Computed values

B11 TiAg, -1.6% uniaxial deformation along [110] / hybrid DFT (HSE06) / theoretical E$_g$ 0.00 eV
LiCd$_2$GaS$_4$ in No. 82 / GLLB-SC / theoretical E$_g$ 3.52 eV